{"compound": "CdC2O4·3H2O", "space_group": "P-1", "method": "r2SCAN+rVV10", "energy above hull [meV/atom]": 37, "cohesive energy [eV/atom]": 4.35, "density [g/cm³]": 2.83}
{"compound": "CuAu5Zn4", "space_group": "P4/mmm, #123", "method": "r²SCAN", "interband ε2 (0.5 eV)": 66, "interband ε2 (0.75 eV)": 30, "interband ε2 (1 eV)": 13, "interband ε2 (1.25 eV)": 5.8, "interband ε2 (1.5 eV)": 3.7, "interband ε2 (2 eV)": 6.1}
{"compound": "BaMo(PO4)2", "space_group": "C2/m", "method": "r2SCAN+U shifted to the HSE06 gap", "refractive index at 589 nm (at 19° from b)": 1.80, "refractive index at 589 nm (at 23° from c)": 1.82, "refractive index at 589 nm (at 21° from a)": 1.94}
{"compound": "RbNaLiBi", "space_group": "R3m, #160", "method": "r2SCAN+rVV10", "field gradient Vzz (Bi) [×10²¹ V/m²]": 20.5, "field gradient's asymmetry (Bi)": 0.00, "quadrupole coupling size (Bi) [MHz]": 209, "highest NQR line (Bi) [MHz]": 34.9}
{"compound": "ThPtH", "space_group": "P21/m", "method": "r²SCAN", "resistivity times mean free path along worst axis [×10⁻¹⁶ Ω m²]": 20.9}
{"compound": "CeCdTl", "space_group": "P63/mmc, #194", "method": "r²SCAN", "volume [Å³/atom]": 27.3}
{"compound": "Ta4VMo3", "space_group": "Pmmm, #47", "method": "r²SCAN", "net magnetic moment [μB/atom]": 0.00}
{"compound": "CuAl", "space_group": "Cm, #8", "method": "r²SCAN", "elastic constant (C11) [GPa]": 218, "elastic constant (C12) [GPa]": 105, "elastic constant (C13) [GPa]": 80.8, "elastic constant (C22) [GPa]": 193, "elastic constant (C23) [GPa]": 80.5, "elastic constant (C33) [GPa]": 225}
{"compound": "YPd2Al", "space_group": "R-3m, #166", "method": "r²SCAN", "mean Bader basin volume (Y) [Å³]": 15.2, "mean Bader basin volume (Pd) [Å³]": 25.1, "mean Bader basin volume (Al) [Å³]": 10.0}
{"compound": "CaNi2Zn9", "space_group": "I41/amd, #141", "method": "r²SCAN", "permittivity at 633 nm (ε1)": -9.8, "permittivity at 633 nm (ε2)": 21}
{"compound": "Y5V2O12", "space_group": "C2/m, #12", "method": "r2SCAN+U", "mean spins with what they induce (V) [μB]": 0.50}
{"compound": "Mo3AuN", "space_group": "Pm-3m, #221", "method": "r²SCAN", "electrons per atom (filled shells, Mo 4d)": 5.0, "band centre from the Fermi level (filled shells, Mo 4d) [eV]": -2.81, "electrons per atom (filled shells, Au 5d)": 9.5, "band centre from the Fermi level (filled shells, Au 5d) [eV]": -5.46, "electrons per atom (filled shells, N 2p)": 4.0, "band centre from the Fermi level (filled shells, N 2p) [eV]": -6.75}
{"compound": "La2Au", "space_group": "Pnma, #62", "method": "r²SCAN", "shear modulus [GPa]": 14.5, "Young's modulus [GPa]": 39.3, "Poisson ratio": 0.36, "density [g/cm³]": 8.58, "hydrostatic bulk modulus [GPa]": 45.2, "universal anisotropy index": 0.51}
{"compound": "KYGe2Br8", "space_group": "P-1, #2", "method": "r2SCAN+rVV10", "mean electron effective mass [m_e]": 0.94}
{"compound": "Na3LiZnFeO6", "space_group": "C2, #5", "method": "r2SCAN+U", "energy above hull [meV/atom]": 51, "density [g/cm³]": 4.00}
{"compound": "Tl2NbBr4F2", "space_group": "I4/mmm, #139", "method": "r2SCAN+rVV10", "volume [Å³/atom]": 26.8}